chalcopyrite CdSiAs2 (I-42d) / r2SCANh / volume: 23.8 Å³/atom
Li7In2 (No. 164) / DFT (r2SCAN) / volume: 18.4 Å³/atom
LuMoO4 (No. 88) / DFT (r2SCAN) / volume: 11.9 Å³/atom
Mg3TeSe2 (No. 36) / r2SCAN+rVV10 / volume: 28.3 Å³/atom
Ga4C3 (No. 166) / DFT (r2SCAN) / volume: 12.3 Å³/atom
MgV4O10 (P-1) / r2SCAN+U / volume: 12.1 Å³/atom
Ba3Pb2BiO9 (No. 2) / DFT (r2SCAN) / volume: 16.0 Å³/atom
BaInAlTe4 (No. 125) / DFT (r2SCAN) / volume: 38.2 Å³/atom
Mg2IrIn (No. 216) / DFT (r2SCAN) / volume: 17.4 Å³/atom
ZnBeO2 (I-42d) / DFT (r2SCAN) / volume: 9.0 Å³/atom
InV3O8 (No. 1) / r2SCAN+U / volume: 12.4 Å³/atom
Rh4Ge3As (No. 6) / DFT (r2SCAN) / volume: 15.2 Å³/atom